{"compound": "Ru₂OsIr", "space_group": "Pmm2", "method": "r2SCAN", "calculated energy band gap [eV]": 0.00}
{"compound": "Gd₃Pt₁₃Pb₂", "space_group": "Imm2", "method": "r2SCAN", "magnetic moment [μ_B/atom]": 0.39}